DFT results

| Compound | Space group | Functional | Result | observed |
|---|---|---|---|---|
| Ca6ZnAl | I4/mmm | r²SCAN | closest Ca–Al contact distance 3.21 Å; closest Ca–Zn contact distance 3.21 Å; Ca–Ca nearest-neighbor distance 3.56 Å | - |
| FeAl3Si2 | I4cm | r²SCAN | optical reflectivity R at 450 nm 55 %; optical reflectivity R at 550 nm 54 %; optical reflectivity R at 633 nm 57 %; optical reflectivity R at 650 nm 56 % | - |
| Gd1 Na1 P2 S6 | P-1, triclinic | r²SCAN | electric field gradient Vzz at Na 0.72 ×10²¹ V/m²; Na-site field-gradient asymmetry parameter 0.85; modulus of the sodium nuclear quadrupole coupling e²Qq/h 1.82 MHz; highest nuclear quadrupole resonance frequency of sodium 1.01 MHz; electric field gradient Vzz at Gd -7.27 ×10²¹ V/m²; Gd-site field-gradient asymmetry parameter 0.88 | - |
| Ba6 S2 Se3 Te1 | C2/m, monoclinic | r²SCAN+rVV10 shifted to the HSE06 gap | calculated E_onset − Eg 0.30 eV; direct-transition absorption onset at α = 10 × 10⁴ cm⁻¹ 3.17 eV; direct-transition absorption coefficient α(589 nm) 0.00 per μm; ideal solar cell efficiency for a 0.5 μm thick absorber with direct absorption only 7.4 % | - |
| Pd9 Sc1 Zr2 | P4/mmm, tetragonal | r²SCAN | optical reflectivity R at 450 nm 68 %; optical reflectivity R at 550 nm 64 %; optical reflectivity R at 633 nm 60 %; optical reflectivity R at 650 nm 59 % | - |
| lithium tetraiodoindate (LiInI4) | P21/c, monoclinic | r²SCAN+rVV10 | mh* along b 1.2 m0; hole mass 4° off the a-axis 3.3 m0; mh* (4° from c*) 5.6 m0 | - |
| Ge1 Rh2 Y2 | C2/c, monoclinic | r²SCAN | shear modulus 34.0 GPa; modulus of elasticity 92.6 GPa; Poisson's ratio ν 0.36; ρ 7.65 g/cm^3; bulk modulus (K) 113 GPa; universal anisotropy index (5G_V/GR + KV/KR − 6) 0.98 | - |
| tetratitanium heptoxide (Ti4O7) | P1, triclinic | HSE | calculated Eg 1.23 eV | Ti4O7 (phase not stated): optical gap 0.25 eV (low-temperature phase, approximate, optical absorption onset) |
| lanthanum tantalum oxynitride (LaTaON2) | P1, triclinic | r²SCAN | volume 13.3 A^3/atom | - |
| Au1 In4 Pd2 | R-3m, rhombohedral | r²SCAN | DOS(EF) (with SOC) 0.40 per eV per atom | - |
| Au1 Pt6 Zn1 | P4/mmm, tetragonal | r²SCAN | Pt–Pt nearest-neighbor distance 2.74 Å; closest Pt–Zn contact distance 2.74 Å; closest Pt–Au contact distance 2.78 Å | - |
| As1 Cu2 Se2 Te1 | Cmc21, orthorhombic | r²SCAN | Cu 3d orbital occupancy per atom 9.7; barycentre of the filled part of the Cu 3d band referenced to the Fermi energy -2.34 eV; As 4s orbital occupancy per atom 1.8; barycentre of the filled part of the As 4s band referenced to the Fermi energy -10.94 eV; As 4p orbital occupancy per atom 3.0; Te 5s orbital occupancy per atom 1.8 | - |